[DFT-PBEsol] ordered Hf0.75Zr0.25C (space group No. 123): cell volume per atom = 12.3 Å3/atom
[HSE06+D3] PbBa3O4 (space group No. 99): cell volume per atom = 19.9 Å3/atom
[r2SCAN+rVV10] Ir6Nb7 (space group No. 166): cell volume per atom = 16.3 Å3/atom
[DFT-PBEsol] Co4PtNi2 (space group Cm): cell volume per atom = 11.3 Å3/atom
[PET-OMat-S (machine-learned potential)] Nb5HfB4 (space group No. 83): cell volume per atom = 13.1 Å3/atom
[DFT-r2SCAN] Co2Ge3O8 (space group No. 12): cell volume per atom = 10.4 Å3/atom
[PET-OMat-S (machine-learned potential)] TiPd2In (space group Fm-3m): cell volume per atom = 16.8 Å3/atom
[DFT-PBEsol] BiVLu2O8 (space group No. 82): cell volume per atom = 12.0 Å3/atom
[PET-OMat-S (machine-learned potential)] CdPb2Te3 (space group No. 71): cell volume per atom = 33.2 Å3/atom
[DFT-r2SCAN] ordered ScPt5Sb0.5As0.5 (space group No. 139): cell volume per atom = 16.8 Å3/atom
[OFR2] ordered Mg0.25Cd0.75B2 (space group No. 191): cell volume per atom = 10.7 Å3/atom
[DFT-HSE06] KGeVCl6 (space group No. 149): cell volume per atom = 29.1 Å3/atom
[MACE-MPA-0 (machine-learned potential)] AlInBi4Se8 (space group P2/m): cell volume per atom = 28.1 Å3/atom
[DFT-r2SCAN] InCuGeSe4 (space group No. 5): cell volume per atom = 25.7 Å3/atom
[DFT-PBEsol] GdYC4 (space group Cmmm): cell volume per atom = 13.7 Å3/atom
[DFT (LDA)] ordered Ba2CuO2I0.5Cl0.5Br (space group No. 38) (remark: doubtful: it relaxed to a cell whose proportions differ from the given one's by over 8%): cell volume per atom = 21.2 Å3/atom
[PET-MAD-S 1.6 (machine-learned potential)] RuScSi (space group No. 189): cell volume per atom = 15.3 Å3/atom
[r2SCAN+rVV10] Ir2PtCoGe2Si6 (space group No. 6): cell volume per atom = 15.1 Å3/atom
[DFT-r2SCAN] CuCd3Ca4O8 (space group No. 139): cell volume per atom = 13.7 Å3/atom
[MACE-MPA-0 (machine-learned potential)] ordered Cd0.8Hg0.2Se0.2Te0.8 (space group No. 8): cell volume per atom = 35.4 Å3/atom
[PET-OMat-S (machine-learned potential)] EuS2 (space group No. 71): cell volume per atom = 24.9 Å3/atom
[vdW-DF2] Al4RuFeTi2 (space group No. 115): cell volume per atom = 14.6 Å3/atom
[DFT-r2SCAN] Ru6La2BaSb6 (space group No. 69): cell volume per atom = 22.6 Å3/atom
[MACE-MPA-0 (machine-learned potential)] HfZr7Au8In4 (space group Amm2): cell volume per atom = 20.8 Å3/atom
[DFT-PBEsol] Mo2GaB (space group P63/mmc): cell volume per atom = 13.3 Å3/atom
[DFT-r2SCAN] NiNbHfGe2 (space group No. 12): cell volume per atom = 15.6 Å3/atom
[PET-OMat-S (machine-learned potential)] Ru5Mo2 (space group No. 166): cell volume per atom = 14.4 Å3/atom
[SevenNet-0 (machine-learned potential)] RuNiLaGe2 (space group No. 22): cell volume per atom = 18.5 Å3/atom
[PET-OMat-S (machine-learned potential)] Rh2Pt4In5Sn3 (space group Pm): cell volume per atom = 21.5 Å3/atom
[PET-OMat-S (machine-learned potential)] ZnPb3STe3 (space group No. 38): cell volume per atom = 33.3 Å3/atom
[rVV10] CrTa2Se6 (space group No. 12): cell volume per atom = 23.2 Å3/atom
[MACE-MPA-0 (machine-learned potential)] CuNaRbP (space group No. 11): cell volume per atom = 27.0 Å3/atom